Calculated properties

Crystal; Space group; System; Theory; Volume [Å³ per atom]
VCr₄Ga₂Ge₂C₃; R3m, #160; -; DFT-LDA; 11.3
Ba₂OsO₆; Fm3̄m, #225; -; DFT (r2SCAN); 15.4
Mg3ZnInGa7Te16; P-4; -; DFT (r2SCAN); 32.7
MoIr₂; C2/c, #15; -; DFT (r2SCAN); 14.5
Ba₂Hf₃O₈; C2/m, #12; -; DFT (r2SCAN); 16.4
MgMn3Mo4O16; Cm; -; r2SCAN+U; 14.1
AgBi₂Te₄; R3̄m, #166; -; r2SCAN+rVV10; 31.1
KTiW3Si8N16; P63/mmc; -; DFT (r2SCAN); 12.1
Ba2SiTe4; P21/m; -; r2SCAN+rVV10; 37.1
Ru₅Rh₇; R3̄m, #166; -; DFT (r2SCAN); 13.6
Y₃ScO₆; R3, #146; -; DFT (r2SCAN); 13.8
BaZn(PO4)F; P21/c; -; DFT (r2SCAN); 14.9
CaAg2Sn2Cl8; Pnn2; -; r2SCAN+rVV10; 26.9
KBC₇; P6̄m2, #187; -; r2SCAN+rVV10; 12.9
Si20S39; P1; -; r2SCAN+rVV10; 21.8
ScAl2Se4; R-3m; no spin; r2SCAN+rVV10; 24.0